Calculated properties

1. (130)-oriented strontium yttrate surface (Cmcm): DFT-r2SCAN ionization potential 4.3 eV
2. AsSe₂ (C2): strained cells' levels (r2SCAN, without spin-orbit coupling) electrons' deformation potential 1.2 eV
3. W₂Y₂C₃ (C2/m): the Boltzmann equation for a metal (r2SCAN, scaled by Ziman's formula, with PBEsol's spin-orbit correction) phonon-limited resistivity at 77 K by Ziman's formula in r2SCAN, with any correction for spin-orbit coupling 2.64 μΩ cm
4. Tl2PbZrSe4 (C2/c): DFT-r2SCAN magnetic moment 0.0 μB/atom
5. 1T-RhTe2 (P-3m1): vdW-DF-cx density 8.40 g/cm³, energy above competing phases 28 meV/atom, states at Fermi level 0.54 per eV per atom [experimental value: density 8.26 g/cm³ (X-ray density)]
6. Cs3ErO3 (C2/m): r2SCAN+rVV10 (remark: 4f levels left out) theoretical band gap 2.7 eV
7. La6ZnSi2 (Immm), (110) surface: DFT-r2SCAN surface energy 0.8 J/m2
8. quadruple perovskite Al₄Mn₃YO₁₂: r2SCAN+U volume 9 Å³/atom
9. Zr2Se (Pnnm), (010) surface: DFT-r2SCAN surface energy 1.4 J/m2
10. Sr7Pb3N2 (Pmna), (120) surface: DFT-r2SCAN surface energy 0.7 J/m2
11. Fe4(P4O13)(PO4)(P2O7) (P-1): r2SCAN+U density 3.09 g/cm³, energy above competing phases 29 meV/atom
12. (100)-oriented perovskite yttrium manganate surface: DFT-r2SCAN surface energy 1.1 J/m2
13. Ga₄BaO₇ (C2/c), temperature: 300: Boltzmann equation in the hybrid HSE06 mean lattice thermal conductivity at 300 K by the Boltzmann equation in HSE06 5.10 W/(m K), lattice thermal conductivity in its worst direction at 300 K by the Boltzmann equation in HSE06 4.22 W/(m K), ratio of the best direction's lattice thermal conductivity to the worst's at 300 K by the Boltzmann equation in HSE06 1.59, mean width of the phonons, as a share of their frequency, at 300 K by the Boltzmann equation in HSE06 1.70 %, share of the lattice thermal conductivity that is tunnelling between modes at 300 K by the Boltzmann equation in HSE06 7.51 %
14. Zr₂Fe₂Ca₃SiO₁₂ (I4₁/acd): r2SCAN+U, with HSE06's ε∞ highest vibration at Γ, with the longitudinal shift 950 cm⁻¹, static birefringence 0.091
15. Ag5BiO4 (P21/c), wavelength: 248, thickness: 2000, diameter: 50, bias: 3, gap: HSE06, bands: semilocal: a photodiode's simulation (drift-diffusion, with HSE06's gap and AMSET on r2SCAN's bands) photodiode bandwidth 0.19 GHz, quantum efficiency at 248 nm 100 %, bandwidth-efficiency product 0.19 GHz, saturation current density 12.4 A/cm²
16. Hf3ZrN4 (Pm-3m): anisotropic Eliashberg theory in r2SCAN superconducting temperature by anisotropic Eliashberg theory in r2SCAN 13.6 K